Calculated properties

At the PET-OMAD-S+D3(BJ) (machine-learned potential) level, Al2GaInP4 [I-42m, no. 121] shows an energy of formation of -0.38 eV/atom. At the DFT (PBEsol) level, SnCu2Ag [P-6m2, no. 187] shows an energy of formation of 0.18 eV/atom. At the DFT (PBEsol) level, Mg4K4Sb3P [I4mm, no. 107] shows an energy of formation of -0.59 eV/atom. At the r2SCAN meta-GGA level, beta-PbO2 shows an energy of formation of -1.00 eV/atom. When it is measured, the formation enthalpy is -0.9584 eV/atom (tetragonal, 298 K).